Calculated properties

Formula & Symmetry & System & Method & Remark & Theoretical minimum direct band gap [eV] & lab value \\
\hline
LiBaGaP2 & I-4m2, No. 119 & +2% [001] uniaxial strain & GW (G₀W₀@PBE) & - & 1.196 & - \\
Bi2Se3 & - & two-dimensional (2D) nanosheet & rev-vdW-DF2 & - & 1.289 & - \\
ordered GaP0.5As0.5 & P3m1, No. 156 & - & HSE06@PBE & - & 1.712 & GaP0.5As0.5 (alloy, F-43m): smallest direct gap 2.04 eV (polycrystal, 1e+17 carriers per cm³, 300 K, electroreflectance) \\
ordered Mg0.25Cd0.25Zn0.5O & Amm2, No. 38 & (001) biaxial strain, ε = -1.2% & PBE & - & 0.725 & - \\
NaYCdN2 & P-4m2, No. 115 & - & AM05 & doubtful: the gap is so narrow that the bands may be crossed or inverted & 1.030 & - \\
TaNbSe5 & Pm, No. 6 & - & PBE & doubtful: the gap is so narrow that the bands may be crossed or inverted & 0.168 & - \\
rock-salt LiCl & Fm-3m & - & PBE & - & 6.290 & band gap 9.4 eV (NaCl structure) \\
NaScHf2O6 & Pmm2, No. 25 & - & vdW-DF2 & - & 3.071 & - \\
Ba2HfPbO6 & P4/mmm, No. 123 & -2.4% [001] uniaxial strain & PBE & - & 0.848 & - \\
Pb3ZrSn2O9 & Cm, No. 8 & - & r²SCAN & - & 3.553 & - \\
ordered CdSe0.5Te0.5 & R3m, No. 160 & (0001) biaxial strain, ε = +1% & HSE06@PBE & - & 0.800 & - \\
BaMgTe2O7 & Ama2, No. 40 & - & PBEsol & - & 2.184 & - \\